First-principles data

[ωB97M-V//ωB97X-D3(BJ)] gaseous Zr(CH2Ph)Cl3, name: (benzyl)trichlorozirconium: weight of Zr-centered 4d orbitals in the rearranged anion's excess-electron orbital = 49 %, weight of C-centered 2p orbitals in the rearranged anion's excess-electron orbital = 30 %, weight of Cl-centered 3p orbitals in the rearranged anion's excess-electron orbital = 9 %, part of the additional electron's orbital in the structurally rearranged anion not attributable to the isolated atoms' occupied shells = 8 %, root-mean-square radius of the orbital occupied by the excess electron in the rearranged anion = 2.2 Å